Calculations on orthorhombic magnesium technetium ruthenium boride (MgTcRuB₂) [Pmc2₁, orthorhombic] with PBEsol yield a theoretical energy band gap of 0.0 eV.